Compound; Case; Theory; Remark; Energy with respect to the bulk monoclinic (P21/c) phase and isolated H₂O at 0 K [meV per cation]
free-standing (112) slab of tetragonal (P42/nmc) HfO₂ with 8 cation layers; planes indexed using lattice constants 3.6, 3.6, 5.2 Å, after adsorption of 2 H₂O on each face of the 36 Å² cell; LDA on r²SCAN+rVV10 geometries; "not checked against measurements; it may have no barrier to the lower form; only metastable"; 153.8